Simulation summary

Calculations on the (100) surface of orthorhombic Si1 Ti1 (Cmmm, no. 65) (9.1 Å thick) with GGA-PBE yield an E_surf of 1.6 J/m2.

With SevenNet-l3i5 (machine-learned potential), we obtain for the (11-20) surface of trigonal Cu2 In1 O4 Sc1 (P-3m1, no. 164) (6.5 Å thick) an E_surf of 0.8 J/m2.

With GGA-PBEsol, we obtain for the (0001) surface of rhombohedral Fe3 Ni2 (R-3m, no. 166) (4.1 Å thick) (remark: doubtful: it includes the strain energy of another functional's geometry) an E_surf of 2.5 J/m2.

With GGA-PBEsol, we obtain for the (10-10) surface of trigonal Mo1 N2 V1 (P-3m1, no. 164) (9.6 Å thick) an E_surf of 2.4 J/m2.